Computed values

Task: estimate the transition-state theory on r2SCAN+rVV10 result for the reaction AlH3(NMe3) → AlH3* + NMe3* (AlH3(NMe3) = trihydrido(trimethylamine)aluminium) at a full inhibitor layer of aniline (bound by aniline → C6H6N* + ½ H2; 5.4 per nm²) on clean Cu(111) surface (1.48 nm² cell, gas at 10 Pa) (remark: not checked against measurements; a surface atom is drawn up, over an unknown barrier; an inhibitor lifts off the surface, over an unknown barrier; from a constrained structure, not a true saddle; includes a rearrangement of the surface; other bonds change too; with estimated vibrations).
Answer: Arrhenius activation energy of the reaction from the adsorbed state at 250 °C 2.57 eV, log10 of the pre-exponential factor for the reaction from the adsorbed state in s⁻¹ at 250 °C 12.3, log10(k/s⁻¹) from the adsorbed state at 250 °C -12.5 and log10 of the fraction of impinging molecules that react at 250 °C -27.1

Q: What does rev-vdW-DF2//r2SCAN+rVV10 give for tetrakis(ethylmethylamido)hafnium adsorbed on a full inhibitor layer of aniline (bound by aniline → C6H6N* + ½ H2; 2.7 per nm²), less one molecule per cell, on clean W(110) surface (1.48 nm² cell) (remark: not checked against measurements)?
A: The adsorption energy for molecular (undissociated) adsorption, negative if favorable is -1.06 eV.

Q: What does transition-state theory on rev-vdW-DF2//r2SCAN+rVV10 give for the reaction C2H5S* → C2H4 + SH* at a full inhibitor layer of diethyl disulfide (bound by Et2S2 → 2 C2H5S*; 2.8 per nm²) on bare TiN(100) (1.78 nm² cell) (remark: r2SCAN+rVV10 missed its lab check on layers' densities and losses; a lower path may exist; with estimated vibrations)?
A: The Arrhenius activation energy in the forward direction at 250 °C is 1.88 eV, the decadic logarithm of the rate constant for the forward step in s⁻¹ at 250 °C is -3.7 and the log10 of the reverse rate constant in s⁻¹ at 250 °C is 3.6.

Task: estimate the rev-vdW-DF2//r2SCAN+rVV10 result for the reaction [C4H9S]* + InMe3 → Me* + [C4H9S]InMe2 (InMe3 = trimethylindium) at a full inhibitor layer of butanethiol (bound by BuSH + OH* → C4H9S* + H2O; 3.3 per nm²), less one molecule per cell, on a-HfO2 (6.7 OH/nm²) (1.19 nm² cell) (remark: not checked against measurements; one patch of a glass that a learned potential made).
Answer: overall reaction energy, separated reactants to separated products 1.64 eV

Task: estimate the transition-state theory on optB88-vdW//r2SCAN+rVV10 result for the reaction O-H* + Ru(tmm)(CO)3 → O-Ru(CO)3(tmm·H)* (Ru(tmm)(CO)3 = tricarbonyl(trimethylenemethane)ruthenium) at a full inhibitor layer of 1,3-diisopropylimidazol-2-ylidene (bound by IiPr + H* → C9H17N2*; 0.7 per nm²) on a-SiO2 (4.1 OH/nm²) (1.45 nm² cell, gas at 10 Pa) (remark: not checked against measurements; one patch of a glass that a learned potential made; the slab has a lower form; with estimated vibrations).
Answer: Arrhenius activation energy of the reaction from the adsorbed state at 250 °C 1.00 eV, log10(k/s⁻¹) from the adsorbed state at 250 °C 3.1, log10 of the reverse rate constant in s⁻¹ at 250 °C 2.5 and log10 of the site-normalised forward rate (s⁻¹) at 250 °C, reverse step neglected -3.0

Q: What does r2SCAN+rVV10 give for the reaction Ru(tmm)(CO)3 → C7H5O3Ru* + H* (by C-H scission; Ru(tmm)(CO)3 = tricarbonyl(trimethylenemethane)ruthenium) at a full inhibitor layer of (dimethylamino)dimethyl(octyl)silane (bound by SiMe2(nOct)(NMe2) → SiC12H28N* + ½ H2; 1.9 per nm²) on clean Ru(0001) surface (1.57 nm² cell) (remark: an unconfirmed saddle)?
A: The q_Bader of the reacting Ru atom at the transition state is 0.11 e, the q_Bader of the reacting C atom at the transition state is -0.26 e and the q_Bader of the reacting H atom at the transition state is -0.05 e.

Q: What does optB88-vdW//r2SCAN+rVV10 give for the reaction [C2H5O]* + HfCl4 → Cl* + [C2H5O]HfCl3 at a full inhibitor layer of ethanol (bound by EtOH + OH* → C2H5O* + H2O; 3.4 per nm²), less one molecule per cell, on a-MoO3 with 4.1 OH/nm² (Mo native oxide model) (1.46 nm² cell) (remark: not checked against measurements; in the adsorbed product the ligand only bridges to the surface; one patch of a glass that a learned potential made; other bonds change too)?
A: The ΔE_rxn (separated reactants → adsorbed products) is -1.64 eV.

Q: What does transition-state theory on rev-vdW-DF2//r2SCAN+rVV10 give for the reaction [C6H6N]* + HfCl4 → Cl* + [C6H6N]HfCl3* at a full inhibitor layer of aniline (bound by aniline → C6H6N* + ½ H2; 3.9 per nm²) on Mo(110), with half a layer of O in threefold hollows (2×1) (1.82 nm² cell, gas at 10 Pa) (remark: not checked against measurements; from a constrained structure, not a true saddle; the top may be a constrained point on the way into the layer; with estimated vibrations)?
A: The Arrhenius activation energy of the reaction from the adsorbed state at 250 °C is 1.48 eV, the log10(k/s⁻¹) from the adsorbed state at 250 °C is -0.8, the log10 of the reverse rate constant in s⁻¹ at 250 °C is -1.8 and the log10 of the fraction of impinging molecules that react at 250 °C is -14.8.